First-principles data

ordered Ga<sub>0.25</sub>Al<sub>0.75</sub>N (space group Pm, no. 6), point defect N<sub>Ga</sub>
functional: DD-RSH-CAM
transition level above valence band (+2/+1): 1.62 eV
transition level below conduction band (+2/+1): 4.07 eV
transition level above valence band (+1/0): 2.83 eV
transition level below conduction band (+1/0): 2.87 eV
transition level above valence band (0/-1): 2.98 eV
transition level below conduction band (0/-1): 2.71 eV

ZrCuSiAs-type LaZnAsO, point defect Mg<sub>La</sub>
functional: r2SCAN with HSE06 band edges
transition level above valence band (0/-1): 0.01 eV
transition level below conduction band (0/-1): 1.29 eV

CdBeTe<sub>2</sub> (space group I-42d, no. 122), point defect V<sub>Be</sub>
functional: HSE06
transition level above valence band (-1/-2): 0.77 eV
transition level below conduction band (-1/-2): 1.97 eV

NaY(PO<sub>4</sub>)F (space group C2/m, no. 12), point defect Cr<sub>Y</sub>
functional: r2SCAN with HSE06 band edges
remark: further charges may be stable
transition level above valence band (+1/0): 1.15 eV
transition level below conduction band (+1/0): 6.37 eV
transition level above valence band (0/-1): 3.97 eV
transition level below conduction band (0/-1): 3.55 eV
transition level above valence band (-1/-2): 6.78 eV
transition level below conduction band (-1/-2): 0.74 eV

wurtzite ZnO (space group P63mc), Li on Zn's site next to N on O's site
functional: HSE06
remark: the host may rearrange around Li_Zn–N_O(+2)
transition level above valence band (+2/-1): 1.15 eV
transition level below conduction band (+2/-1): 1.38 eV

Mg<sub>2</sub>Al<sub>2</sub>Se<sub>5</sub> (space group P-3m1, no. 164), point defect H<sub>i</sub>
functional: DD-RSH-CAM
transition level above valence band (+1/-1): 1.37 eV
transition level below conduction band (+1/-1): 1.33 eV

Ba<sub>2</sub>ScSbO<sub>6</sub> (space group Fm-3m, no. 225), point defect V<sub>Sc</sub>
functional: r2SCAN with HSE06 band edges
remark: further charges may be stable
transition level above valence band (+2/+1): 0.88 eV
transition level below conduction band (+2/+1): 4.46 eV
transition level above valence band (+1/-2): 1.08 eV
transition level below conduction band (+1/-2): 4.26 eV
transition level above valence band (-2/-3): 1.23 eV
transition level below conduction band (-2/-3): 4.11 eV

BaSr<sub>2</sub>MgSi<sub>2</sub>O<sub>8</sub> (space group P-3m1, no. 164), point defect F<sub>O</sub>, 2d site at (1/3, 2/3, 1.0)
functional: HSE06
transition level above valence band (+1/-1): 5.23 eV
transition level below conduction band (+1/-1): 1.43 eV

ordered Hg<sub>0.75</sub>Zn<sub>0.25</sub>S (space group P-43m, no. 215), point defect F<sub>S</sub>
functional: HSE06
transition level above valence band (+1/0): 1.04 eV
transition level below conduction band (+1/0): 0.00 eV

HgBeS<sub>2</sub> (space group I-42d, no. 122), point defect V<sub>Hg</sub>
functional: HSE06
transition level above valence band (+2/0): 0.73 eV
transition level below conduction band (+2/0): 1.77 eV
transition level above valence band (0/-2): 0.85 eV
transition level below conduction band (0/-2): 1.65 eV

α-quartz SiO<sub>2</sub> (space group P3<sub>2</sub>21, no. 154), N<sub>O</sub>–S<sub>O</sub> complex
functional: PBE0
transition level above valence band (+1/0): 3.54 eV
transition level above valence band (0/-1): 4.11 eV

AgCuIn2S4 (space group I-42m), Cu vacancy
functional: DD-RSH-CAM
transition level above valence band (0/-1): 0.08 eV
transition level below conduction band (0/-1): 1.42 eV

bixbyite Sc<sub>2</sub>O<sub>3</sub>, point defect Sc<sub>i</sub>
functional: HSE06
transition level above valence band (0/-1): 5.61 eV
transition level below conduction band (0/-1): 0.11 eV

BaSi<sub>4</sub>O<sub>9</sub> (space group P321, no. 150), point defect As<sub>Si</sub>, Wyck. 1a, frac. coords. 0 0 0
functional: HSE06
transition level above valence band (+1/-1): 3.88 eV
transition level below conduction band (+1/-1): 2.57 eV

LiCa<sub>7</sub>Ge<sub>3</sub>H<sub>3</sub> (space group Pnma, no. 62), point defect Ge<sub>i</sub>
functional: r2SCAN with HSE06 band edges
transition level above valence band (+2/+1): 0.10 eV
transition level below conduction band (+2/+1): 1.14 eV
transition level above valence band (+1/0): 0.32 eV
transition level below conduction band (+1/0): 0.92 eV

CdS (space group P6<sub>3</sub>mc, no. 186), point defect Dy<sub>Cd</sub>, Wyck. 2a, frac. coords. 0 0 0
functional: HSE06
remark: 4f levels left out
transition level above valence band (+1/0): 2.16 eV
transition level below conduction band (+1/0): 0.03 eV